Computed values

We ran HSE06 on a B substitutional paired with an Al substitutional in Si (in its lowest form at each charge) and found that its Ω_rel for q = -1 with EF at the valence-band maximum is -11.9 Å^3, its relaxation volume (charge state -1, electron reservoir at the CBM) is -9.0 Å^3, its linear strain dependence of the formation energy under in-plane biaxial tension on (001), defect charge -1, Fermi level pinned at the valence band edge is 91 meV/%, its lowest slope of formation energy vs. tensile strain among defect orientations, uniaxial stress along [110], charge -1, Fermi level at the valence band maximum is 24 meV/% and its formation energy change per unit tensile strain under [110] uniaxial stress, highest value over orientations, q = -1, EF at the valence band maximum is 61 meV/%. We ran PBEsol on a S atom occupying a Co lattice site in ε-CoSi (remark: not checked against measurements) and found that its Ω_rel is 9.0 Å^3, its lower bound over defect orientations of the formation energy change per unit tensile biaxial strain in the (001) plane is -190 meV/%, its largest (most positive or least negative) strain derivative of the formation energy among defect orientations, (001) biaxial tension is -150 meV/%, its strain derivative of the defect formation energy for uniaxial stress along [100] (tensile strain positive), minimum over defect orientations is -69 meV/% and its dE_f/dε for uniaxial stress ∥ [100] (ε > 0 in tension, max. over orientations) is -41 meV/%. We ran DD-r2SCAN on B on Mg's site next to a vacancy of O in MgO (space group Fm-3m) (in its lowest form at each charge) (remark: not checked against measurements) and found that its Ω_rel for q = +3 with EF at the valence-band maximum is 9.4 Å^3, its relaxation volume (charge state +3, electron reservoir at the CBM) is 40.5 Å^3, its biaxial strain coefficient of the defect formation energy ((001) plane, tensile positive), lowest value over all orientations, charge state +3, Fermi energy at the valence-band edge is -215 meV/%, its largest (most positive) strain derivative of the formation energy among defect orientations, (001) biaxial tension, charge state +3, Fermi level at the valence band maximum is -116 meV/%, its lowest slope of formation energy vs. tensile strain among defect orientations, uniaxial stress along [110], charge +3, Fermi level at the valence band maximum is -123 meV/% and its formation energy change per unit tensile strain under [110] uniaxial stress, highest value over orientations, q = +3, EF at the valence band maximum is -33 meV/%. When a S atom occupying a N lattice site in B1 ZrN is calculated with r2SCAN (remark: not checked against measurements), the Ω_rel is 11.3 Å^3, the strain derivative of the formation energy under tensile biaxial strain in the (001) plane is -292 meV/% and the slope of defect formation energy vs. axial tensile strain, uniaxial stress in the [100] direction is -121 meV/%. When a Cl atom occupying a P lattice site in InP (in its lowest form at each charge) is calculated with HSE06, the Ω_rel for q = +2 with EF at the valence-band maximum is 15.8 Å^3, the relaxation volume (charge state +2, electron reservoir at the CBM) is 44.2 Å^3, the linear strain dependence of the formation energy under in-plane biaxial tension on (001), defect charge +2, Fermi level pinned at the valence band edge is -64 meV/% and the ∂E_form/∂ε for [110] uniaxial loading with free lateral relaxation, tensile strain positive, charge +2, Fermi energy at the VBM is -31 meV/%. When a Ni substitutional in Au is calculated with PBEsol (remark: this method missed its lab check), the Ω_rel is -6.0 Å^3, the strain derivative of the formation energy under tensile biaxial strain in the (111) plane is 41 meV/% and the slope of defect formation energy vs. axial tensile strain, uniaxial stress in the [100] direction is 5 meV/%. When a vacancy of Al in L12 Al3Sc (space group Pm-3m) is calculated with RPBE (remark: not checked against measurements), the Ω_rel is -1.3 Å^3, the lower bound over defect orientations of the formation energy change per unit tensile biaxial strain in the (001) plane is 2 meV/%, the largest (most positive or least negative) strain derivative of the formation energy among defect orientations, (001) biaxial tension is 26 meV/%, the strain derivative of the defect formation energy for uniaxial stress along [100] (tensile strain positive), minimum over defect orientations is -9 meV/% and the dE_f/dε for uniaxial stress ∥ [100] (ε > 0 in tension, max. over orientations) is 11 meV/%. When a Sn atom occupying a Cu lattice site in theta-CuAl2 (space group I4/mcm) is calculated with r2SCAN (remark: not checked against measurements), the Ω_rel is 20.0 Å^3, the strain derivative of the formation energy under tensile biaxial strain in the (001) plane is -120 meV/% and the slope of defect formation energy vs. axial tensile strain, uniaxial stress in the [100] direction is -38 meV/%. When a N atom occupying an O lattice site paired with a Mg atom occupying a Hf lattice site in HfZrO4 (space group Pc) (an ordered alloy, in its lowest form at each charge) is calculated with HSE06 (remark: not checked against measurements), the Ω_rel for q = +3 with EF at the valence-band maximum is 7.6 Å^3, the relaxation volume (charge state +3, electron reservoir at the CBM) is 12.8 Å^3, the linear strain dependence of the formation energy under in-plane biaxial tension on (001), defect charge +3, Fermi level pinned at the valence band edge is -111 meV/% and the ∂E_form/∂ε for [100] uniaxial loading with free lateral relaxation, tensile strain positive, charge +3, Fermi energy at the VBM is -65 meV/%. When a F atom occupying an As lattice site in GaAs (in its lowest form at each charge) is calculated with HSE06, the V_rel (q = 0) is -12.7 Å^3, the lowest (most negative or least positive) strain derivative of the formation energy among defect orientations, (001) biaxial tension, q = 0 is -5 meV/%, the largest (most positive or least negative) strain derivative of the formation energy among defect orientations, (001) biaxial tension, q = 0 is 206 meV/%, the dE_f/dε for uniaxial stress ∥ [110] (ε > 0 in tension, q = 0, min. over orientations) is -2 meV/% and the strain derivative of the defect formation energy for uniaxial stress along [110] (tensile strain positive), charge state 0, maximum over defect orientations is 128 meV/%. We ran HSE06 on a Li interstitial in α-quartz GeO2 (space group P3121) (in the lowest form on its migration path) (remark: not checked against measurements) and found that its Ω_rel for q = +1 with EF at the valence-band maximum is 5.5 Å^3 and its relaxation volume (charge state +1, electron reservoir at the CBM) is 14.5 Å^3. When a Re atom occupying a Ti lattice site in B1 TiC is calculated with r2SCAN (remark: not checked against measurements), the Ω_rel is -1.7 Å^3, the strain derivative of the formation energy under tensile biaxial strain in the (001) plane is 42 meV/% and the slope of defect formation energy vs. axial tensile strain, uniaxial stress in the [100] direction is 17 meV/%.